Calculations on CuCa3Ba3Sb2 (21-30) (P-62m) with r2SCAN meta-GGA (remark: perhaps lowered by a distortion) yield a specific surface energy of 0.56 J m-2.

With r²SCAN+U, we obtain for the (11-1) surface of MnSnSi2O6 (C2/c) a specific surface energy of 0.71 J m-2.

With r2SCAN meta-GGA, we obtain for ScBiS3 (11-20) (R3c) a specific surface energy of 0.61 J m-2.

Calculations on GaMn3 (001) (I4/mmm) with r2SCAN meta-GGA yield a specific surface energy of 1.65 J m-2.

With r2SCAN meta-GGA, we obtain for Sn2Ca5 (112) (Cccm) a specific surface energy of 0.63 J m-2.

Calculations on RuNi2Ta (100) (P4/mmm) with r2SCAN meta-GGA yield a specific surface energy of 2.96 J m-2.

With r2SCAN meta-GGA, we obtain for the (11-23) surface of HfNi3Cu2 (R3m) (no spin) a specific surface energy of 2.29 J m-2.

Calculations on the (110) surface of Ba4Al5SiAsO12 (I-4) with r2SCAN meta-GGA (remark: may be polar) yield a specific surface energy of 1.23 J m-2.

Calculations on TaNaTe2 (10-12) (P6_3/mmc) with r²SCAN+rVV10 yield a specific surface energy of 0.55 J m-2.

With r²SCAN+rVV10, we obtain for CdCl2 (01-13) (P-3m1) a specific surface energy of 0.24 J m-2.

With r²SCAN+rVV10, we obtain for AlSc22GdTe12S24 (021) (Pmm2) a specific surface energy of 0.50 J m-2.

Calculations on Hf3Sr8Ge5O24 (110) (Pm-3m) with r2SCAN meta-GGA yield a specific surface energy of 1.49 J m-2.